DFT results

SrPd5Ga2 (Immm), -1.2% biaxial strain in the (100) plane; SevenNet-0 (machine-learned potential); energy difference ΔE with respect to the unstrained lattice 2.186 meV per atom; half-trace of the in-plane stress tensor (compression negative) -1.619 GPa
Fe5Si (P-62m), (0001) plane strained biaxially by +0.5%; MACE-MPA-0 (machine-learned potential); energy difference ΔE with respect to the unstrained lattice 0.525 meV per atom; half-trace of the in-plane stress tensor (compression negative) 1.479 GPa
TiZr2S2Se4 (P3m1), (0001) plane strained biaxially by +2%; r2SCAN+D3(BJ); energy difference ΔE with respect to the unstrained lattice 8.224 meV per atom; half-trace of the in-plane stress tensor (compression negative) 2.769 GPa
HRhS2 (Pmn21), (010) plane strained biaxially by -1.6%; r2SCAN+D3(BJ); energy difference ΔE with respect to the unstrained lattice 4.878 meV per atom; half-trace of the in-plane stress tensor (compression negative) -3.121 GPa
Co5RuMoW (C2), uniaxial strain ε = -2.4% along [010]; PET-OMat-S (machine-learned potential); energy difference ΔE with respect to the unstrained lattice 8.368 meV per atom; tension-positive uniaxial stress -9.232 GPa
In3AuCo2Ni4 (Pm), (001) in-plane biaxial strain of +1.5%, no out-of-plane cell relaxation; SevenNet-l3i5 (machine-learned potential); energy difference ΔE with respect to the unstrained lattice 5.417 meV per atom; half-trace of the in-plane stress tensor (compression negative) 3.518 GPa
In8Al2P8BiSb (Pm), (010) in-plane biaxial strain of +2%, no out-of-plane cell relaxation; vdW-DF2; energy difference ΔE with respect to the unstrained lattice 7.514 meV per atom; half-trace of the in-plane stress tensor (compression negative) 1.963 GPa
Zr3IrCoNiAl3 (P-6), +3.6% biaxial strain in the (0001) plane; SevenNet-0 (machine-learned potential); energy difference ΔE with respect to the unstrained lattice 5.200 meV per atom; half-trace of the in-plane stress tensor (compression negative) 1.662 GPa